## Si(111) surface with each topmost Si atom bonded to one H atom, etch step (*Si)3Si• + BCl3(g) → (*Si)3SiCl + BCl2(g) (the dangling bond taking Cl from BCl3), 1.15 nm² cell
HSE06-D3(BJ)//r2SCAN+rVV10 results
remark: not checked against measurements; a state is metallic, and so sensitive to the k-mesh; its electronic state is in doubt
adsorption energy of the pre-reaction complex (negative if exothermic): -0.37 eV